DFT results

DFT-HSE06 run on Hf3UN4 in Pm-3m finished: electronic DOS in a window of about ±0.4 eV centered on the Fermi energy = 0.422 states/eV per atom, highest Gamma-point phonon wavenumber of the calculated cell = 513.9 cm^-1, E_mix (ref. UN and HfN, both Fm-3m) = 25.23 meV per atom
rev-vdW-DF2 run on Sc2C in P-3m1, gold at the scandium position, sublattice concentration 1/18 (remark: doubtful: it includes the strain energy of another functional's geometry) finished: energy of substitution = 0.98 eV
CHGNet 0.3.0 (machine-learned potential) run on TaNiB in Cmcm, (001) surface, 4.6 Å thin film finished: E_surf = 2.33 J/m²
MACE-MPA-0 (machine-learned potential) run on Nb2CrFe3 in P6_3/mmc finished: formation energy per atom = -0.11 eV/atom
PET-OMat-S (machine-learned potential) run on wurtzite-stannite Cu2ZnGeS4, iridium at the zinc position, sublattice concentration 1/4 finished: energy of substitution = 2.82 eV
DFT-HSE06 run on β-Gd2Mo3O12 in P-42_1m finished: calculated max. energy gap near E_F = 5.150 eV, calculated energy separation between the highest filled and lowest empty states = 5.150 eV, max. atomic spin moment m_s = 6.933 Bohr magnetons
HSE12s run on Ga4BAs5 in R3m, neutral arsenic vacancy (site 3 of 5), 70-site supercell (remark: doubtful: the k-mesh, or the interpolation on it, may be too coarse) finished: calculated energy separation between the highest filled and lowest empty states = 0.053 eV
WC run on InGaTe3 in C2, (100) surface, 6.4 Å thin film finished: EA = 4.62 eV
mBEEF run on chalcopyrite AgInS2 in I-42d, sodium at the indium position, sublattice concentration 1/8 (remark: doubtful: it includes the strain energy of another functional's geometry) finished: energy of substitution = 1.41 eV
optB88-vdW run on Ti2HfCN2 in P-3m1 (remark: doubtful: it includes the strain energy of another functional's geometry) finished: formation energy per atom = -1.80 eV/atom
r2SCAN+rVV10 run on CrSbSe3 in Pnma, Ni substituting for Cr, 1 in 8 finished: total spin magnetic moment of the cell = 22 Bohr magnetons, max. atomic spin moment m_s = 3.065 Bohr magnetons
HSE06+D3(BJ) run on Mo3WSe6S2 in Cm (remark: doubtful: it includes the strain energy of another functional's geometry) finished: E_mix (ref. Mo3WS8 and Mo3WSe8, both Imm2) = 1.505 meV per atom